First-principles data

1. CoSi2 [Fm-3m], neutral Co vacancy: optB86b-vdW on r2SCAN geometries (remark: not checked against measurements) E_f (bulk Co reference) 2.11 eV
2. amorphous In-Ga oxide (In:Ga = 1:1), O atom (bonded to 3 In at 2.06 to 2.14 Å), defect-free, quenched sample 4: LAK on r2SCAN geometries (remark: such values missed their lab check; a learned potential made the glass) ¹⁷O NMR quadrupolar coupling parameter C_Q 3.72 MHz
3. dissociation of NbCl₄(NCO)⁻ into NbCl₃(NCO) and Cl⁻ in the gas phase: ωB97M-V//ωB97X-D3(BJ) (remark: not checked against measurements) dissociation energy at 0 K 2.66 eV
4. Cu substituting for Ni at the Σ7 (321)[-111] symmetric tilt grain boundary in CsCl-type NiAl, substituting for Ni 3.5 Å from the boundary plane, one solute atom per 0.92 nm²: r2SCAN (remark: not checked against measurements) bulk-to-segregation-site energy difference for the solute, substitutional in bulk NiAl as reference (negative = exothermic segregation) 0.01 eV
5. amorphous SiO₂ film surface with an areal OH density of 4.1/nm², reaction O-H* + HfCl4 → O-HfCl3* + HCl at a full inhibitor layer of (3-aminopropyl)triethoxysilane (bound by APTES + H* → SiC7H18NO2* + C2H6O; 1.4 per nm²), 1.45 nm² cell: rev-vdW-DF2//r2SCAN+rVV10 (remark: not checked against measurements; from a constrained structure, not a true saddle; one patch of a glass that a learned potential made; the products lie above the transition state; the slab has a lower form) ETS relative to the separated reactants -0.49 eV, change in transition-state energy due to the inhibitor (inhibited − uninhibited, most favorable site on each) -0.02 eV
6. the gas-phase reaction Ru(PhEt)(C4H6) → Ru(PhEt) + butadiene, C4H6: butadiene, PhEt: ethylbenzene: CCSD(T)//PBE0-D3(BJ) (remark: not checked against measurements) bond dissociation enthalpy at 298 K 375.2 kJ mol⁻¹
7. reactant complex of the gas-phase abstraction Ru(EtCp)(dmpd) + H → Ru(cyclo[C(CHCH3)CHCHCHCH])(dmpd) + H2, doublet; dmpd: 2,4-dimethylpentadienyl: ωB97X-D3(BJ) C–H separation for the bond that undergoes scission in the reaction 1.10 angstrom, MBO of the C–H bond that breaks in the reaction 0.94, hydrogen–hydrogen distance for the bond formed by the reaction 5.65 angstrom, H–H Mayer bond order (bond formed in the reaction) 0.00
8. baddeleyite-type HfO₂, Cd-on-Hf substitution: DD-RSH-CAM minimum Cd–O interatomic distance in charge state +2 2.13 angstrom, Cd off-site displacement, q = +2 0.28 angstrom, minimum Cd–O interatomic distance in charge state +1 2.20 angstrom, Cd off-site displacement, q = +1 0.31 angstrom, minimum Cd–O interatomic distance in charge state 0 2.16 angstrom, Cd off-site displacement, q = 0 0.20 angstrom